formula & space group & theory & ΔE$_{mix}$ vs. Pbcn GeO$_2$ and Pbcn TiO$_2$ [meV/atom] \\
\hline
TiGeO4 & Pnc2 & rigid-ion Morse (force field) & 8.629 \\